1. ZrSi2 in Cmcm, (100) surface, 9.2 Å film: optB86b-vdW density of states within about 0.2 eV of the Fermi energy 0.552 states/eV per atom
2. SrRhNiGa2 in I-4m2: HSE06 density of states within about 0.2 eV of the Fermi energy 0.289 states/eV per atom